Si atom jump along Si(0)–Si(2+)–O (entry 32, d(Si–Si) = 2.36 Å, θ(Si–O–Si) = 142°) in Si(001)/SiO2 interface model A / hybrid DFT (HSE06) / formation energy relative to the atom in crystalline Si 3.25 eV / energy change in the hop 0.08 eV / migration barrier 1.28 eV
B hopping along Si⁰-Si¹⁺-O at a Si(001)/SiO2 interface, model A (entry 29: Si-Si 2.37 Å, Si-O-Si 141°) at -1.2% strain / r2SCAN (VASP, relaxed, arrangements: 8, mesh: 4) / formation energy relative to the atom in crystalline Si 2.80 eV